ordered MgBiS2Br0.5Cl0.5 (No. 8)
functional: r²SCAN
density: 5.004 g/cm³
mean distance to the nearest neighbour: 2.578 Å
lattice constant a: 12.65 Å
lattice constant b: 3.897 Å
lattice constant c: 9.565 Å
β of the conventional cell: 90.84 °

half-Heusler BiRhZr, ε_biax = -2% in the (001) plane
functional: r²SCAN
density: 10.41 g/cm³
mean distance to the nearest neighbour: 2.755 Å
shortest distance from Rh to its first shell of neighbours: 2.755 Å
longest distance from Rh to its first shell of neighbours: 2.755 Å
strain normal to the (001) plane: 1.887 %